## ruthenium substituted for silicon at the (112)[1-10] symmetrical tilt grain boundary in C11b-structured MoSi$_{2}$, substituting on the most open Si site, one solute atom per 0.82 nm²
r²SCAN results
remark: not checked against measurements
ΔE$_{seg}$ from a substitutional site in bulk MoSi$_{2}$ (negative = attractive): -1.06 eV